Crystal & Symmetry & Case & Functional & Remark & Result & measured \\
\hline
V3Cu3O8 & R-3m & - & r²SCAN & - & magnetic moment 0.14 μB/atom & - \\
In4Te2SeS & P3m1 & - & SevenNet-l3i5+D3(BJ) (machine-learned potential) & - & elastic constant C44 6.62 GPa; Poisson's ratio (Hill average) 0.330 & - \\
ordered NiGe$_{0.25}$Si$_{0.75}$ & Pm & under uniaxial strain of +1.5% in the [001] direction & DFT-LDA & - & lattice constant a 5.083 Å; lattice constant b 3.339 Å; lattice constant c 5.605 Å; density 6.836 g/cm³; mean distance to the nearest neighbour 2.258 Å; shortest distance from Ni to its first shell of neighbours 2.236 Å & - \\
EuCu & Pm$\bar{3}$m & - & GGA-PBE & - & volume 23.7 Å³/atom & - \\
ordered W$_{0.5}$Mo$_{0.5}$Te$_2$ & - & free-standing 2D crystal & PBEsol+SOC & - & theoretical band gap 0.00 eV & - \\
InAl$_3$B$_4$N$_8$ & Pmm2 & - & DFT-LDA & doubtful: it includes the strain energy of another functional's geometry & formation energy -0.69 eV/atom & - \\
TaNbSe$_5$ & Amm2 & - & GGA-PBEsol & - & density of states within about 0.2 eV of the Fermi level 0.613 states/eV per atom & - \\
cubic Laves phase Au$_2$Pb & - & +3.6% (110) biaxial strain, out-of-plane dimension fixed & EAM (force field) & without LO-TO splitting & highest zone-center phonon 98 cm-1 & - \\
ordered Hg$_{0.5}$Zn$_{0.5}$Se & R3m & - & r²SCAN & - & volume 26.0 Å³/atom & - \\
ordered Sn$_{0.5}$Ge$_{0.5}$O$_2$ & Cmmm & under uniaxial strain of -1.5% in the [001] direction & PET-MAD-S 1.6 (machine-learned potential) & without LO-TO splitting & highest zone-center phonon 804 cm-1 & - \\
zinc-blende ZnSe & F-43m & +1.5% biaxial strain in the (001) plane & HSE06@PBE & - & theoretical smallest direct gap 2.251 eV & unstrained ZnSe (zincblende, F-43m): band gap 2.7 eV (298 K) \\
3R-WS2 & R3m & +1% uniaxial strain along [0001] & r²SCAN+D3(BJ) & - & electron effective mass 0.56 m_e & - \\
HfTiW$_2$Mo$_2$ & Imm2 & (001) plane strained biaxially by -1% & SevenNet-l3i5 (machine-learned potential) & - & volume 17.8 Å³/atom & - \\
CuSnO$_2$ & Imma & - & PBE+D3(BJ) & - & volume 16.6 Å³/atom & - \\
CdZnW$_2$O$_8$ & P2 & - & GGA-PBEsol & - & volume 11.7 Å³/atom & - \\
Hf4CN3 & Cmmm & - & DFT-LDA & - & volume 11.3 Å³/atom & - \\
GaAlN2 & Pmn21 & +1.5% biaxial strain in the (100) plane & GGA-PBEsol & - & hole mass (harmonic mean over directions) 0.578 m_e; energy relative to the unstrained cell 5.921 meV/atom; mean in-plane stress, positive in tension 5.848 GPa & - \\
NbV$_6$Fe$_6$C$_8$ & P6/m & - & GGA-PBE & - & volume 9.5 Å³/atom & - \\
Cd$_4$MnTe$_5$ & Imm2 & - & GGA-PBE & - & largest spin moment on one atom 4.136 μB; hole mass (harmonic mean over directions) 0.182 m_e & - \\
Hf$_5$ZrN$_6$ & P2/m & - & PW91 & - & theoretical band gap 0.00 eV & - \\
WC-type HfN & - & - & WC & - & elastic constant C13 93.73 GPa; elastic constant C33 676.0 GPa; elastic constant C44 96.29 GPa & - \\
Sr$_2$PbRuO$_6$ & I4/m & - & GGA-PBEsol & - & density of states within about 0.2 eV of the Fermi level 0.188 states/eV per atom; spin polarisation near the Fermi level -10.85 %; largest spin moment on one atom 1.317 μB & - \\
ordered In$_{0.5}$Ga$_{0.5}$S & - & free-standing 2D crystal & GGA-PBEsol & - & lowest optical phonon at the zone centre (negative if imaginary) 53.81 cm⁻¹ & - \\
VIr2TaO8 & Cmm2 & - & DFT-LDA & doubtful: it includes the strain energy of another functional's geometry & formation energy -2.08 eV/atom & - \\